- OH-terminated α-cristobalite SiO2(101) bearing 4.9 single Si–OH groups per square nanometer, intact adsorbed BF3, coverage 0.61 per nm²: r2SCAN on r2SCAN+rVV10 geometries shift of the vacuum level by the adsorbate (relative to the adsorbate-free surface) 0.42 eV
- amorphous HfO2 with 6.7 OH per nm², intact adsorbed BuNH2, coverage 0.84 per nm²: r2SCAN on r2SCAN+rVV10 geometries (remark: one small patch, and a learned potential made the glass) shift of the vacuum level by the adsorbate (relative to the adsorbate-free surface) -0.36 eV
- Cl/Si(100)-(2×1) (1 ML, one Cl per dimer atom), reacted F2 (split into 2 × F (on Si)), coverage 0.85 per nm²: r2SCAN on r2SCAN+rVV10 geometries (remark: other products may be lower) shift of the vacuum level by the adsorbate (relative to the adsorbate-free surface) 0.02 eV
- bare amorphous InGaZnO4, reacted SiH2I2 (split into H2ISi (on O) and I (on Zn)), coverage 0.86 per nm²: r2SCAN on r2SCAN+rVV10 geometries (remark: one small patch, and a learned potential made the glass; other products may be lower) shift of the vacuum level by the adsorbate (relative to the adsorbate-free surface) -0.20 eV